DFT results

| Formula | Symmetry | System | Method | VBM depth below vacuum [eV] |
|---|---|---|---|---|
| RbNa2H3 | No. 71 | (100) surface, thickness t = 7.6 Å | PBEsol | 3.94 |